{"formula": "BP", "sg": "P-6m2", "case": "sheet, 2 layers", "xc": "optB86b-vdW", "remark": "doubtful", "electron affinity [eV]": 4.55}
{"formula": "(100)-oriented Nb4V2C3N3 surface", "sg": "#12", "case": "13.7 Å thick", "xc": "PET-OMat-S (machine-learned potential)", "surface energy [J/m2]": 2.11}
{"formula": "ordered MgIn0.5Ga1.5O4", "sg": "#166", "case": "V_Mg^{0}, 28-atom supercell", "xc": "PBEsol", "mean outward shift of the defect site's first shell of neighbours [Å]": 0.121, "largest shift of a host atom [Å]": 0.186}
{"formula": "Ga3Al3N5P", "sg": "#156", "case": "V_N^{0} (site 5 of 5), 36 atoms per supercell, pure elements as reference", "xc": "SCAN", "remark": "doubtful: it includes the strain energy of another functional's geometry", "defect formation energy [eV]": 3.81}
{"formula": "(100)-oriented GdRuPdSi2 surface", "sg": "#119", "case": "4.1 Å thick", "xc": "SevenNet-l3i5 (machine-learned potential)", "surface energy [J/m2]": 1.47}
{"formula": "(010)-oriented GeSi5 surface", "sg": "#44", "case": "H-terminated 11.6 Å slab", "xc": "PBE", "electron affinity [eV]": 3.64}
{"formula": "YGaO3", "sg": "#167", "xc": "PBEsol", "mean electronic relative permittivity": 4.638, "long-wavelength refractive index (mean over directions)": 2.154, "birefringence (extraordinary less ordinary index)": -0.079}
{"formula": "SnO", "case": "V_Sn^{0} in a sheet, 36-atom supercell", "xc": "LDA", "work function [eV]": 5.51}
{"formula": "diamond (C)", "xc": "PBE", "calculated smallest direct gap [eV]": 5.662, "lab value": "smallest direct gap 7.2 eV (diamond, 298 K)"}
{"formula": "GeSn2N4", "sg": "#160", "xc": "PET-OMat-S (machine-learned potential)", "volume [Å³/atom]": 12.5}
{"formula": "(11-20)-oriented ordered W0.5Mo0.5N surface", "sg": "#156", "case": "7.0 Å thick", "xc": "SevenNet-l3i5 (machine-learned potential)", "surface energy [J/m2]": 2.07}
{"formula": "Ba3SrHg2Bi4", "sg": "Cm", "xc": "MACE-MPA-0 (machine-learned potential)", "transverse speed of sound in a polycrystal [km/s]": 1.185, "elastic Debye temperature [K]": 115.2}